First-principles data

Calculations on the As_2O≡Ga• defect near the interface of Al$_{2}$O$_{3}$ on cation-ended In$_{0.5}$Ga$_{0.5}$As(001) (0.3 Å into the In0.5Ga0.5As from interface 2, the lower cation-terminated (001) face of In0.5Ga0.5As against Al2O3) with HISS (remark: one site in one model; one charge is only metastable; its depth differs with its charge; the same calculation in HSE06 failed its lab check on Si and SiC) yield a +1/-1 CTL relative to the In$_{0.5}$Ga$_{0.5}$As VBM of 1.29 eV and a 0/-1 CTL relative to the In$_{0.5}$Ga$_{0.5}$As VBM of 1.18 eV.
Calculations on an In atom (bonded to 6 O; to 5 O without the defect; 3.20 Å from the defect) at interstitial H (charge +1; as a hydroxyl; nearest metals Zn at 2.5 Å, In at 2.6 Å, In at 2.7 Å, In at 2.9 Å and In at 3.2 Å) in amorphous In-Ga-Zn-O (In:Ga:Zn = 2:1:1) with r²SCAN (remark: such values missed their lab check, which had only other elements; a learned potential made the glass) yield an indium-115 quadrupolar coupling C_Q of -306 MHz and an asymmetry parameter of the nuclear quadrupole interaction of 0.44.
With LAK, we obtain for YPd$_{2}$Al (P6$_{3}$/mmc) (r2SCAN structure) a ρ₀λ product along a (constant mean free path approximation) of 10.1 ×10⁻¹⁶ Ω m², a resistivity–mean free path product for transport along c, constant-λ approximation of 15.0 ×10⁻¹⁶ Ω m² and a resistivity-mean free path product ρλ in the constant-λ approximation (from the orientationally averaged conductivity) of 11.4 ×10⁻¹⁶ Ω m².
Calculations on polar orthorhombic (Pca21) HfO$_{2}$ with Al on 12.5% of the cation sites and compensating vacancies on 3.12% of the O sites (stress-free, one quasi-random Hf28Al4O62 cell, single domain, axis 1 the long one and 3 along the polarization as counted from fluorite) with GGA-PBEsol (remark: not checked against measurements; a more distorted form of the stress-free polar phase is lower) yield a stiffness tensor element c$_{11}$ of 254 GPa, a stiffness tensor element c$_{22}$ of 349 GPa, a stiffness tensor element c$_{33}$ of 334 GPa, a stiffness tensor element c$_{23}$ of 112 GPa, a stiffness tensor element c$_{13}$ of 62 GPa and a stiffness tensor element c$_{12}$ of 101 GPa.
With a collision-limit estimate on ωB97M-V//PBE0-D3(BJ) with Lindemann falloff, we obtain for the gas-phase reaction Al(EtCp)(CH3)2 → Al(EtCp)(CH3) + CH3 (remark: not checked against measurements) a decadic logarithm of the maximum rate coefficient in s⁻¹ at 300 °C in 100 Pa of N$_{2}$ of -12.1.
With ωB97M-V/SMD//B3LYP-D4, we obtain for the third transition state in the aqueous cleavage of the Si-Si bond of SiH(NH2)2-SiH3 (a cluster model of silicon-rich nitride) by OH⁻ (3 further explicit waters, etchant at 1 mol/L, associative path; at this point: H transfer) an IAO charge on the central Si atom of 1.56 e and an IAO partial charge of the leaving silicon atom of -0.01 e.
Calculations on an S atom (bonded to C, and to 2 Ru of the surface) of intact adsorbed COS on Ru(0001), with a quarter layer of O in hcp hollows (2×2) (coverage 0.99 per nm²) with PBEsol ΔSCF on r²SCAN+rVV10 geometries (remark: not checked against measurements; partly dissociated, with a bond stretched by over 18%; at best metastable, as a reacted form is lower) yield a chemical shift of the sulfur 2p3/2 binding energy relative to sulfur bonded to carbon in COS vapour, corrected by adding the work function of the adsorbate-free surface of -3.21 eV.
With r²SCAN+rVV10, we obtain for CaZrO$_{3}$ crystallized in a perovskite lattice ((110) film at -2% biaxial strain, space group Pnma) (remark: not checked against measurements) an average length of the bonds to calcium of 2.427 Å, a smallest nearest-neighbor distance around Ca of 2.293 Å, an effective number of nearest neighbors around Ca of 6.4, a maximum displacement of calcium atoms from their ideal sites of 0.33 Å, an average length of the bonds to zirconium of 2.090 Å and a smallest nearest-neighbor distance around Zr of 2.075 Å.
With scalar-relativistic r²SCAN, we obtain for an isolated system of one neutral zirconium atom and one neutral tin atom (lowest electronic state found) a splitting between the two lowest-energy electron configurations found (R = 0.8 Å) of 0.48 eV, a splitting between the two lowest-energy electron configurations found (R = 0.9 Å) of 0.43 eV, a splitting between the two lowest-energy electron configurations found (R = 1 Å) of 0.49 eV, a splitting between the two lowest-energy electron configurations found (R = 1.1 Å) of 0.78 eV, a splitting between the two lowest-energy electron configurations found (R = 1.2 Å) of 0.80 eV and a splitting between the two lowest-energy electron configurations found (R = 1.3 Å) of 0.75 eV.
With r²SCAN+rVV10, we obtain for MoOCl4 adsorbed on a full inhibitor layer of acetic acid (bound by AcOH → C2H3O2* + ½ H2; 7.4 per nm²) on bare W(110) slab (1.48 nm² cell) (remark: not checked against measurements; the adsorbed precursor is ionized, so this holds only at about one per cell) an E$_{ads}$ of the molecule (negative = bound) of -2.26 eV.
With harmonic transition-state theory on RPBE//rev-vdW-DF2, we obtain for the bond scission of adsorbed SiI$_{3}$ that gives SiI$_{2}$* and I* on molybdenum (321) (remark: a reactant or product has no intact minimum; further bonds break past the saddle) a 200 °C forward rate constant, log10(k/s⁻¹) of 11.9, a 300 °C forward rate constant, log10(k/s⁻¹) of 11.9 and a 400 °C forward rate constant, log10(k/s⁻¹) of 12.0.
Calculations on gaseous TaF4(NCO) (name: tetrafluoro(isocyanato)tantalum) with ωB97M-V//ωB97X-D3(BJ) yield a tantalum 5d content of the orbital containing the added electron in the relaxed negative ion of 62 %, a tantalum 6s content of the orbital containing the added electron in the relaxed negative ion of 13 %, a fluorine 2p content of the orbital containing the added electron in the relaxed negative ion of 10 %, an excess-electron orbital weight outside the occupied free-atom shells (relaxed anion) of 5 % and an RMS radius of the excess-electron orbital in the relaxed anion of 1.7 Å.